DFT results

- clean TiN(100) surface, ordered monolayer of the sulfonic acid C10H5F17O3S (R-SO3H → RSO3* + ½ H2, R = 1H,1H,2H,2H-perfluorodecyl), 3.2 × 10¹⁴ molecules/cm², 2 per cell: rev-vdW-DF2 (remark: this kind of calculation missed its lab check; such tilts were far too large) mean tilt of the tails from the surface normal 37 degrees
- bare Nb(110), ordered monolayer of the carboxylic acid C19H38O2 (R-COOH → RCOO* + ½ H2, R = octadecyl), 3.72 molecules per nm², 2 per cell: rev-vdW-DF2 (remark: this kind of calculation missed its lab check; such tilts were far too large; a carboxylate has bent over, and binds through its carbon too) mean tilt of the tails from the surface normal 49.5 degrees